Computed values

[DFT (r2SCAN)] Au2Zn2In (I4/mmm), (100) surface, 9.2 Å film: surface formation energy = 0.84 J/m^2
[optB88-vdW] La2AsSe(110) surface (P4/mmm), film thickness 9.1 Å (remark: doubtful: it includes the strain energy of another functional's geometry): surface formation energy = 0.72 J/m^2
[HSEsol] ScAg8(100) surface (I4/mmm), film thickness 8.6 Å (remark: doubtful: it includes the strain energy of another functional's geometry): surface formation energy = 1.14 J/m^2
[EAM (force field)] AgAl8(001) surface (I4/mmm), film thickness 8.0 Å: surface formation energy = 0.95 J/m^2
[DFT (r2SCAN)] HfZrBiSb(11-20) surface (P-3m1), film thickness 8.2 Å: surface formation energy = 1.04 J/m^2
[HISS+SOC] Bi2O2Se(100) surface (C2/c), film thickness 16.5 Å (remark: doubtful: it includes the strain energy of another functional's geometry): surface formation energy = 0.11 J/m^2
[PET-OMat-S (machine-learned potential)] Ca2HfIr3(10-10) surface (P63/mmc), film thickness 4.9 Å: surface formation energy = 1.24 J/m^2
[MACE-MPA-0 (machine-learned potential)] PdGaO2(11-20) surface (R-3m), film thickness 13.2 Å: surface formation energy = 1.00 J/m^2